Computed values

[r²SCAN+rVV10+SOC] LaCuAuGe2 in I-4m2: average DOS within approximately ±0.2 eV of the Fermi level = 0.255 states/eV per atom
[DFT (PBEsol)] VNb4Si3 in No. 15: average DOS within approximately ±0.4 eV of the Fermi level = 0.609 states/eV per atom